Calculated properties

Within ωB97M-V/C-PCM//B3LYP-D4, the reaction of Si(OH)$_2$F–OSi(OH)$_3$ (model compound for SiO$_2$) with H$_3$PO$_4$ and the H$_3$O⁺ ion that cleaves the Si–O linkage in water (3 extra explicit H2O, [preassociated etchant] = 1 M, associative mechanism) (remark: this method missed its lab check) is found to have a ΔG$_{PC}$ relative to isolated reactants (T = 25 °C) of 42.1 kJ/mol. the aqueous cleavage of the Si-O bond of Si(OH)F2-OSi(OH)3 (a cluster model of SiO2) by HF with HCl (3 further explicit waters, etchant at 1 mol/L, its parts already together, associative path) was studied in ωB97M-V/SMD//B3LYP-D4 (remark: this method missed its lab check), where its ΔG$_{PC}$ relative to isolated reactants (T = 25 °C) equals 14.6 kJ/mol. Within ωB97M-V/C-PCM//B3LYP-D4, Si-O bond cleavage in SiF$_2$-O of ring SiF$_2$O(SiH$_2$O)$_4$ by HF in water (SiO$_2$ cluster model) (with 3 extra explicit water molecules and 1 M etchant, via an associative route) (remark: this method missed its lab check) is found to have a ΔG$_{PC}$ relative to isolated reactants (T = 25 °C) of 37.0 kJ/mol. Within ωB97M-V/SMD//B3LYP-D4, H$_2$PO$_4$⁻-mediated Si–N bond breaking in the Si(NH$_2$)(OH)$_2$-NHSiH$_3$ cluster model of silicon nitride in water (with 3 extra explicit water molecules and 1 M etchant, via an associative route) (remark: this method missed its lab check) is found to have a ΔG$_{PC}$ relative to isolated reactants (T = 25 °C) of -24.2 kJ/mol. Within LC-ωPBE-D3(BJ)/SMD//B3LYP-D4, HF attack on a Ge(OH)$_3$-OSiH$_3$ cluster representing oxidized SiGe with Ge–O bond rupture in aqueous medium (with 6 extra explicit water molecules and 1 M etchant, via an associative route) (remark: this method missed its lab check) is found to have a ΔG$_{PC}$ relative to isolated reactants (T = 25 °C) of 29.1 kJ/mol. Within PBE0-D3(BJ)/SMD//B3LYP-D4, acid hydrolysis of the Si–N bond in the SiCN cluster model SiF$_3$-NHCH$_3$ by aqueous H$_3$O⁺ (with 3 extra explicit water molecules and 1 M etchant, via an associative route) (remark: this method missed its lab check; probably too high, as the hydronium must stay beside the bond) is found to have a ΔG$_{PC}$ relative to isolated reactants (T = 25 °C) of -68.4 kJ/mol. Within PBE0-D3(BJ)/SMD//B3LYP-D4, the breaking of the In-O bond by H$_3$PO$_4$(aq) in indium silicate modeled as the cluster In(OH)$_2$(H$_2$O)-OSi(OH)$_3$ (3 additional explicit water molecules, 1 M etchant, pathway in which the metal first binds the incoming group) (remark: this method missed its lab check; includes the metal's uptake of water; the metal may hold too few waters; forms with a further bridge, which can be much lower, were left out) is found to have a ΔG$_{PC}$ relative to isolated reactants (T = 25 °C) of -69.2 kJ/mol. Within DLPNO-CCSD(T)/CBS//B3LYP-D4 plus ωB97M-V/SMD solvation, NH$_3$-induced scission of the Si–O linkage of Si(OH)$_3$-OH in the aqueous phase (with 3 extra explicit water molecules and 1 M etchant, via an associative route) (remark: this method missed its lab check) is found to have a ΔG$_{PC}$ relative to isolated reactants (T = 25 °C) of 84.6 kJ/mol. Within ωB97M-V/C-PCM//B3LYP-D4, the cleavage of the Ge–Si bond by aqueous OH⁻ in the Ge(SiH$_3$)(OH)F-SiH$_3$ cluster model of SiGe (with 3 extra explicit water molecules and 1 M etchant, via an associative route) (remark: this method missed its lab check) is found to have a ΔG$_{PC}$ relative to isolated reactants (T = 25 °C) of -60.8 kJ/mol. Within ωB97M-V/C-PCM//B3LYP-D4, the aqueous reaction Zr(OSiH$_3$)$_2$(OH)-OSiH$_3$ + F⁻ (Zr–O cleavage, Zr silicate cluster model) (3 additional explicit water molecules, 1 M etchant, pathway in which the metal first binds the incoming group) (remark: this method missed its lab check; includes the metal's uptake of water; the metal may hold too few waters; forms with a further bridge, which can be much lower, were left out) is found to have a ΔG$_{PC}$ relative to isolated reactants (T = 25 °C) of -61.5 kJ/mol. the aqueous cleavage of the Ge-Ge bond of Ge(OGeH3)3-GeH3 (a cluster model of germanium under its native oxide) by HF (with 3 extra explicit water molecules and 1 M etchant, via an associative route) was studied in PBE0-D3(BJ)/SMD//B3LYP-D4 (remark: this method missed its lab check), where its ΔG$_{PC}$ relative to isolated reactants (T = 25 °C) equals 31.7 kJ/mol. the aqueous cleavage of the Si-N bond of Si(OSi(OH)3)(OH)2-NHSiH3 (a cluster model of nitride with silica on it) by F⁻ with NH4⁺ (3 extra explicit H2O, [preassociated etchant] = 1 M, associative mechanism) was studied in PBE0-D3(BJ)/SMD//B3LYP-D4 (remark: this method missed its lab check), where its ΔG$_{PC}$ relative to isolated reactants (T = 25 °C) equals -19.2 kJ/mol.